First-principles data

## NiAgCu₂ (No. 139)
PBEsol results
formation energy from the elements: 0.1 eV atom⁻¹

## SnS (P4/nmm)
PBEsol results
formation energy from the elements: -0.5 eV atom⁻¹
experimental value: SnS (Pnma): formation enthalpy -100 kJ/mol (298 K)

## Ga4Se3S (Pmc21), sheet, 1 layer
LDA results
remark: doubtful: it includes the strain energy of another functional's geometry
formation energy from the elements: -0.6 eV atom⁻¹

## InAl₅P₃As₃ (No. 156)
LDA results
remark: doubtful: it includes the strain energy of another functional's geometry
formation energy from the elements: -0.3 eV atom⁻¹

## LaBiO₂Se (No. 11)
PBEsol results
formation energy from the elements: -2.0 eV atom⁻¹

## Ca₃Sc₂HfAs₆ (No. 12)
PBEsol results
formation energy from the elements: -1.2 eV atom⁻¹

## Lu₄As₂SbBi (No. 10)
BEEF-vdW results
remark: doubtful: it includes the strain energy of another functional's geometry
formation energy from the elements: -1.1 eV atom⁻¹

## SrPdAuAs₂ (No. 129)
r2SCAN results
formation energy from the elements: -0.7 eV atom⁻¹

## Sr₂MgZnBi₄ (No. 119)
HSE06 results
remark: doubtful: it includes the strain energy of another functional's geometry
formation energy from the elements: -0.6 eV atom⁻¹

## BaAl₂S₄ (No. 125)
r2SCAN results
formation energy from the elements: -1.7 eV atom⁻¹

## Rb₃K₂CuP₂ (No. 166)
r2SCAN results
formation energy from the elements: -0.4 eV atom⁻¹

## LaIrSb (P-62m)
PBEsol results
formation energy from the elements: -0.8 eV atom⁻¹

## Sr₄Se₃Te (No. 47)
AM05 results
remark: doubtful: it includes the strain energy of another functional's geometry
formation energy from the elements: -1.9 eV atom⁻¹

## Fe2Pd2Ni3Pt3 (P1)
PET-OMat-S (machine-learned potential) results
formation energy from the elements: -0.1 eV atom⁻¹

## V₄Ru₄Ni₅ (No. 87)
HSE06 results
remark: doubtful: it includes the strain energy of another functional's geometry
formation energy from the elements: -0.1 eV atom⁻¹

## Pd₄CoCu₃O₈ (No. 166)
SOGGA11 results
remark: doubtful: it includes the strain energy of another functional's geometry
formation energy from the elements: -0.2 eV atom⁻¹

## Ba₄SbTe₂Br (No. 139)
HSE06 results
formation energy from the elements: -1.9 eV atom⁻¹

## Bi₂PoSe₂ (No. 160), two-dimensional crystal, 1-layer
PET-MAD-S 1.6+D3(BJ) (machine-learned potential) results
formation energy from the elements: -0.3 eV atom⁻¹

## La5YSb6 (C2/m)
r2SCAN results
formation energy from the elements: -1.5 eV atom⁻¹

## WMoCr (No. 156)
PBEsol results
formation energy from the elements: 0.1 eV atom⁻¹

## Sn3Si2C (Cm)
PET-OMAD-S (machine-learned potential) results
formation energy from the elements: 0.4 eV atom⁻¹

## La₃Al₂Ga₂ (No. 71)
r2SCAN+SOC results
formation energy from the elements: -0.6 eV atom⁻¹

## Y₃ScIr₄ (No. 123)
PBEsol results
formation energy from the elements: -0.8 eV atom⁻¹

## TiFeP (No. 189)
mBEEF results
formation energy from the elements: -0.9 eV atom⁻¹